1. SiGe (space group #166), +1% (10-10) biaxial strain: GGA-PBE computed energy band gap 0.29 eV; vs expt.: Si0.5Ge0.5 (alloy, amorphous): optical gap 1.43 eV (film, hydrogenated a-Si,Ge:H, about 50 at.% Ge, magnetron sputtered, Tauc plot)